DFT results

PBEsol on rescaled r2SCAN geometries run on Mo₃Al (Pm-3n) finished: DOS_bulk(E_F) = 0.406 states/(eV atom)
DD-RSH-CAM run on zincblende AlAs, Al-site W finished: FWHM at 300 K of the luminescence from hole capture by a centre of charge 0 = 0.27 eV
r2SCAN on r2SCAN+rVV10 geometries run on unsupported (100) nanosheet comprising 8 cationic layers of t-HfO₂ (P42/nmc), indexing cell 3.6 Å × 3.6 Å × 5.2 Å, O-to-NH substitution density of 1 per 37 Å² per side (remark: not checked against measurements) finished: relative energy of the parent bulk polymorph, referenced to bulk monoclinic P21/c = 147.5 meV per cation
DD-RSH-CAM run on zinc-blende GaAs (F-43m), Zr on Ga's site (remark: this method missed its lab check) finished: maximum stable charge state = 1 e, lowest stable defect charge state = 0.00 e
HSE06-D3//r2SCAN+rVV10 run on SiF₄ adsorbed on CH₃-terminated Si(111), with one CH₃ on each top Si atom, coverage 0.87 × 10¹⁴ cm⁻², molecular state (remark: not checked against measurements) finished: adsorption energy E_ads (negative = exothermic) = -0.20 eV
HSE06 on r2SCAN+rVV10 geometries run on a free-standing (100) film of 7 cation layers cut from cubic (fluorite, Fm-3m) CeO2, bare (remark: this method missed its lab check; the k-mesh can miss a band edge) finished: ionization energy from the bulk VBM averaged over both surfaces = 8.30 eV
r2SCAN+rVV10 with PBEsol's Born charges and ε∞ run on rock-salt MgO with 2 Be for Mg in 16 formula units, one quasi-random cell, (111) film at +2% biaxial strain, space group P1, pseudocubic axes a ≤ b ≤ c, single domain at 0 K and fixed strain (remark: this method missed its lab check; r2SCAN+rVV10 misses the rise in permittivity seen in real (Be,Mg)O films) finished: mean zero-frequency dielectric permittivity ε(0) = 10.3, static dielectric constant perpendicular to the film = 10.1, static dielectric constant along a = 9.97, ε_b(0) = 10.0, static dielectric constant along c = 11.0
r2SCAN+rVV10 run on unsupported (100) nanosheet comprising 8 cationic layers of t-Hf₀.₅Zr₀.₅O₂ (P42/nmc), Miller indices referred to a 3.6 × 3.6 × 5.2 Å cell, alternating Hf and Zr planes, 5 H₂O adsorbed per 37 Å² cell on each surface (remark: not checked against measurements; some molecules are loosely bound and turn easily; sensitive to the arrangement of H) finished: relative change in interlayer spacing from the bulk value for cation layers 1 and 2 (layer 1 at the face with the higher vacuum level) = -9.6 %, relative change in interlayer spacing from the bulk value for cation layers 2 and 3 (layer 1 at the face with the higher vacuum level) = 6.2 %, relative change in interlayer spacing from the bulk value for cation layers 3 and 4 (layer 1 at the face with the higher vacuum level) = -4.5 %, relative change in interlayer spacing from the bulk value for cation layers 4 and 5 (layer 1 at the face with the higher vacuum level) = 4.8 %, relative change in interlayer spacing from the bulk value for cation layers 5 and 6 (layer 1 at the face with the higher vacuum level) = -6.1 %, relative change in interlayer spacing from the bulk value for cation layers 6 and 7 (layer 1 at the face with the higher vacuum level) = 12.2 %